ordered ZrSn₀.₂₅Si₀.₂₅Ge₀.₅ [Cm] by MS0 (remark: doubtful: it includes the strain energy of another functional's geometry) -> mixing energy relative to Zr₂SiGe and Zr₂SnGe in the Pmc21 structure 8.081 meV per atom